Computed values

In2PO5 (space group P-1) / DFT-PBE / formation energy -1.8 eV per atom
La2TaNbO8 (space group P2) / DFT-PBEsol / formation energy -3.3 eV per atom
YTiO3 (space group R3c) / SevenNet-l3i5 (machine-learned potential) / formation energy -3.2 eV per atom
LiAlSiGeO6 (space group C2) / PBE+D3(BJ) (remark: doubtful: it includes the strain energy of another functional's geometry) / formation energy -2.4 eV per atom
PdCoIr2Si8 (space group Cmmm) / r2SCAN+rVV10 (remark: doubtful: it includes the strain energy of another functional's geometry) / formation energy -0.4 eV per atom
ordered Al0.75In0.25 (space group Pm-3m) / DFT (LDA) / formation energy 0.1 eV per atom
SnPbSi4Ge6 (space group Cm) / DFT (LDA) (remark: doubtful: it includes the strain energy of another functional's geometry) / formation energy 0.1 eV per atom
In3GaAs2Sb2 (space group Pm) / DFT (r2SCAN) / formation energy 0.0 eV per atom